Simulation summary

Q: What does rev-vdW-DF2 give for CH$_3$CH$_2$I on CH$_2$CHCH$_2$/Rh(111) at a precoverage of 3.0 CH$_2$CHCH$_2$/nm² (1.01 nm² cell) (remark: this method missed its lab check on clean surfaces)?
A: The adsorption energy, with more negative values meaning stronger binding is -0.98 eV and the weakening of adsorption relative to the clean surface (positive if weaker) is 0.36 eV.

Q: What does r²SCAN+rVV10 give for the CHF$_3$/MgO(100) adsorption system with a bare substrate (coverage 0.71 per nm², intact) (remark: not checked against measurements)?
A: The E$_{ad}$ (negative values indicate attraction to the surface) is -0.38 eV.

Task: estimate the r²SCAN+rVV10 result for Sn(NMe2)4 adsorbed on hydroxylated wurtzite ZnO(10-10), with 3.0 terminal OH, 3.0 bridging OH and 3.0 H2O per nm² (coverage 0.75 per nm², intact) (remark: not checked against measurements; at best metastable, as a reacted form is lower in r2SCAN+rVV10).
Answer: E$_{ad}$ (negative values indicate attraction to the surface) -1.24 eV

Task: estimate the ωB97M-V//r²SCAN+rVV10 result for OH adsorbed at a fluorinated α-Al$_2$O$_3$(0001) surface carrying 5.1 singly coordinated and 5.1 bridging F atoms per nm² (coverage 0.73 per nm², intact) (remark: not checked against measurements).
Answer: E$_{ad}$ (negative values indicate attraction to the surface) -0.85 eV

Q: What does RPBE//rev-vdW-DF2 give for PF$_3$* on Si-terminated IrSi(011) (b < a < c) at a preadsorbed Si coverage of 16.5 nm⁻² (1.57 nm² cell) (remark: the same calculation in rev-vdW-DF2 missed its lab check on clean surfaces)?
A: The adsorption energy, with more negative values meaning stronger binding is 0.17 eV.

Q: What does RPBE-D3//r²SCAN+rVV10 give for ZnEt2 adsorbed on GaN(0001), with three Cl for every four top Ga atoms (coverage 0.95 per nm², intact) (remark: not checked against measurements; the slab has an unscreened polarization field)?
A: The E$_{ad}$ (negative values indicate attraction to the surface) is -0.41 eV.

Q: What does r²SCAN+rVV10 give for HNMe2 adsorbed on diamond(111), with one H on each top C atom (coverage 1.14 per nm², intact) (remark: not checked against measurements)?
A: The E$_{ad}$ (negative values indicate attraction to the surface) is -0.29 eV.

Task: estimate the r²SCAN+rVV10//rev-vdW-DF2 result for Ru(CH2CHCH2)2(cod) adsorbed on Ru(0001) precovered with 10.1 H per nm² (1.59 nm² cell, cod: 1,5-cyclooctadiene) (remark: the same calculation in rev-vdW-DF2 missed its lab check on clean surfaces; the search may have missed a lower arrangement of the layer).
Answer: adsorption energy, with more negative values meaning stronger binding -1.63 eV

Task: estimate the rev-vdW-DF2//r²SCAN+rVV10 result for CF$_2$ on the clean SrO-terminated tetragonal SrTiO$_3$(001) surface (coverage 0.83 per nm², intact) (remark: not checked against measurements; partly dissociated, with a bond stretched by over 18%; the real surface's reconstruction is left out; at best metastable, as a reacted form is lower in r2SCAN+rVV10).
Answer: E$_{ad}$ (negative values indicate attraction to the surface) -2.87 eV

Q: What does r²SCAN+rVV10 give for bare m-HfO$_2$(-111) with adsorbed SiH$_3$Cl (coverage 0.76 per nm², intact) (remark: not checked against measurements; partly dissociated, with a bond stretched by over 18%; at best metastable, as a reacted form is lower in r2SCAN+rVV10)?
A: The E$_{ad}$ (negative values indicate attraction to the surface) is -1.75 eV.

Q: What does r²SCAN+rVV10//rev-vdW-DF2 give for Al(dmap)Cl2 adsorbed on Al-terminated NiAl(100) (dmap: 1-dimethylamino-2-propoxide) (remark: the same calculation in rev-vdW-DF2 missed its lab check)?
A: The adsorption energy, with more negative values meaning stronger binding is -2.85 eV and the E$_f$ vs. Al(s), CH$_4$(g), H$_2$O(g), NH$_3$(g), HCl(g) and H$_2$(g) is -2.01 eV.

Q: What does vdW-DF2 give for dicobalt hexacarbonyl tert-butylacetylene adsorbed on clean Ta(110) (coverage 0.81 per nm², intact) (remark: the same calculation in r2SCAN+rVV10 missed its lab check; partly dissociated, with a bond stretched by over 18%; at best metastable, as a reacted form is lower in r2SCAN+rVV10)?
A: The E$_{ad}$ (negative values indicate attraction to the surface) is -6.64 eV.

Q: What does rev-vdW-DF2 give for Ir(hfac)(CO)2 adsorbed on Ir(111) precovered with 23.0 B per nm² (1.61 nm² cell, hfac: hexafluoroacetylacetonate) (remark: this method missed its lab check on clean surfaces; the surface itself rearranges; the layer rearranges into a higher form than its reference, and a lower one may exist; the layer has a lower arrangement that the search missed; the search may have missed a lower arrangement of the layer)?
A: The adsorption energy, with more negative values meaning stronger binding is -3.79 eV and the weakening of adsorption relative to the clean surface (positive if weaker) is -0.94 eV.

Task: estimate the optB88-vdW//rev-vdW-DF2 result for Cu(dmap)2 adsorbed on Al/Cu-terminated η2-CuAl(001) (axes b < c < a) (dmap: 1-dimethylamino-2-propoxide) (remark: the same calculation in rev-vdW-DF2 missed its lab check).
Answer: adsorption energy, with more negative values meaning stronger binding -5.29 eV and formation energy referenced to solid Cu and gas-phase CH$_4$, H$_2$O, NH$_3$ and H$_2$ 5.00 eV

Task: estimate the RPBE//rev-vdW-DF2 result for CH$_3$/Al-terminated Al$_3$Ta(110) with an Cl precoverage of 8.6 nm⁻² (1.4 nm² cell) (remark: the same calculation in rev-vdW-DF2 missed its lab check on clean surfaces; the surface itself rearranges; the layer rearranges into a lower form than its reference; may include a further rebuilding of the surface).
Answer: adsorption energy, with more negative values meaning stronger binding -0.49 eV and weakening of adsorption relative to the clean surface (positive if weaker) 1.31 eV

Q: What does rev-vdW-DF2//r²SCAN+rVV10 give for β-Si$_3$N$_4$(0001) with 6.0 Si-H and 6.0 NH per nm² and adsorbed SiH$_2$Cl$_2$ (coverage 0.67 per nm², intact) (remark: not checked against measurements)?
A: The E$_{ad}$ (negative values indicate attraction to the surface) is -0.37 eV.

Task: estimate the r²SCAN+rVV10 result for bare m-WO$_3$(001) with adsorbed O$_3$ (coverage 0.92 per nm², intact).
Answer: E$_{ad}$ (negative values indicate attraction to the surface) -0.69 eV

Task: estimate the rev-vdW-DF2 result for adsorbed Al(CH$_2$CHCH$_2$)I$_2$ on Al-terminated Ni$_2$Al$_3$(10-11) (remark: this method missed its lab check).
Answer: adsorption energy, with more negative values meaning stronger binding -3.30 eV and energy of formation from Al(s), CH$_4$(g), HI(g) and H$_2$(g) -1.84 eV

Task: estimate the rev-vdW-DF2 result for MoF$_6$/Si-terminated Mo$_3$Si(110) with an H precoverage of 14.8 nm⁻² (1.35 nm² cell) (remark: this method missed its lab check on clean surfaces).
Answer: adsorption energy, with more negative values meaning stronger binding -1.85 eV and weakening of adsorption relative to the clean surface (positive if weaker) 0.12 eV

Task: estimate the HSE06-D3//r²SCAN+rVV10 result for Zr(NEtMe)4 adsorbed on bare Si0.5Ge0.5(100), with buckled dimers (p(2×2)) (coverage 0.41 per nm², intact) (remark: the same calculation in r2SCAN+rVV10 missed its lab check; partly dissociated, with a bond stretched by over 18%; one random arrangement of the alloy).
Answer: E$_{ad}$ (negative values indicate attraction to the surface) -3.99 eV

Task: estimate the r²SCAN+rVV10//rev-vdW-DF2 result for RuCl4 adsorbed on Ru/Si-terminated CsCl-type RuSi(110) precovered with 7.2 CH3 per nm² (0.97 nm² cell) (remark: the same calculation in rev-vdW-DF2 missed its lab check on clean surfaces; the surface itself rearranges; the layer rearranges into a higher form than its reference, and a lower one may exist; may be bound too weakly, as this method favours another spin).
Answer: adsorption energy, with more negative values meaning stronger binding -2.33 eV and weakening of adsorption relative to the clean surface (positive if weaker) 2.27 eV

Q: What does RPBE//rev-vdW-DF2 give for AlCl3/Cl-covered γ-TiAl(110) (Al-terminated, 8.8 Cl/nm²) (1.37 nm² of surface per periodic cell) (remark: the same calculation in rev-vdW-DF2 missed its lab check on clean surfaces; the surface itself rearranges; the layer rearranges into a higher form than its reference, and a lower one may exist; an adsorbed state may be short-lived; the layer has a lower arrangement that the search missed; the search may have missed a lower arrangement of the layer; may include a further rebuilding of the surface; the layer is metastable)?
A: The adsorption energy, with more negative values meaning stronger binding is 1.24 eV and the weakening of adsorption relative to the clean surface (positive if weaker) is 2.46 eV.

Q: What does RPBE-D3//r²SCAN+rVV10 give for WF$_6$ adsorbed on As-S dimer-terminated GaAs(100)-(2×2) (coverage 0.78 per nm², intact) (remark: not checked against measurements; the gap nearly closes, so it's sensitive to the cell and method)?
A: The E$_{ad}$ (negative values indicate attraction to the surface) is -0.42 eV.

Q: What does optB88-vdW//rev-vdW-DF2 give for CHCCHCCF$_2$* on Al/Cu-terminated θ-CuAl$_2$(101) (remark: the same calculation in rev-vdW-DF2 missed its lab check)?
A: The adsorption energy, with more negative values meaning stronger binding is -3.18 eV and the formation energy taking CH$_4$(g), HF(g) and H$_2$(g) as reference states is 7.86 eV.

Q: What does HSE06-D3//r²SCAN+rVV10 give for CO2 adsorbed on fluorinated bixbyite Y2O3(111), with 3.1 bridging F per nm² (coverage 0.52 per nm², intact) (remark: not checked against measurements)?
A: The E$_{ad}$ (negative values indicate attraction to the surface) is -1.37 eV.

Q: What does RPBE//rev-vdW-DF2 give for MoI$_4$ on Mo(110) with 10.7 preadsorbed Si atoms per nm² (1.12 nm² cell) (remark: the same calculation in rev-vdW-DF2 missed its lab check on clean surfaces; an adsorbed state may be short-lived)?
A: The adsorption energy, with more negative values meaning stronger binding is -1.28 eV.

Q: What does RPBE//rev-vdW-DF2 give for adsorbed SiH$_2$I$_2$ on the Ni-terminated δ-phase Ni$_2$Si(100) slab (lattice parameters b < a < c) with a preadsorbed PF$_3$ coverage of 2.9 nm⁻² (1.05 nm² cell) (remark: the same calculation in rev-vdW-DF2 missed its lab check on clean surfaces; the layer rearranges into a higher form than its reference, and a lower one may exist; a pose with a barely broken bond is lower; an adsorbate has partly split; an adsorbed state may be short-lived; it may split as it lands)?
A: The adsorption energy, with more negative values meaning stronger binding is -0.44 eV and the weakening of adsorption relative to the clean surface (positive if weaker) is 0.90 eV.

Task: estimate the HSE06-D3//r²SCAN+rVV10 result for methanol adsorbed on clean InAs(110) (coverage 0.64 per nm², intact) (remark: the same calculation in r2SCAN+rVV10 missed its lab check).
Answer: E$_{ad}$ (negative values indicate attraction to the surface) -0.88 eV

Task: estimate the rev-vdW-DF2//r²SCAN+rVV10 result for SiMe3(NHSiMe3) adsorbed on α-cristobalite SiO2(101) with 4.9 F per nm² (coverage 0.61 per nm², intact) (remark: not checked against measurements).
Answer: E$_{ad}$ (negative values indicate attraction to the surface) -0.50 eV

Q: What does rev-vdW-DF2//r²SCAN+rVV10 give for GaEt3 adsorbed on bare Cu2O(111) (coverage 0.81 per nm², intact) (remark: not checked against measurements; partly dissociated, with a bond stretched by over 18%; at best metastable, as a reacted form is lower in r2SCAN+rVV10)?
A: The E$_{ad}$ (negative values indicate attraction to the surface) is -1.61 eV.

Task: estimate the RPBE-D3//r²SCAN+rVV10 result for Zr(NMe2)4 adsorbed on fluorinated bixbyite In2O3(111), with 3.4 bridging F per nm² (coverage 0.56 per nm², intact) (remark: not checked against measurements; a bond of the surface opens).
Answer: E$_{ad}$ (negative values indicate attraction to the surface) -2.36 eV

Q: What does r²SCAN+rVV10 give for O$_2$ on the bare Ge(111) (2×2) adatom–rest-atom surface (coverage 0.60 per nm², intact) (remark: this method missed its lab check; at best metastable, as a reacted form is lower in r2SCAN+rVV10; a bond of the surface opens)?
A: The E$_{ad}$ (negative values indicate attraction to the surface) is -0.80 eV.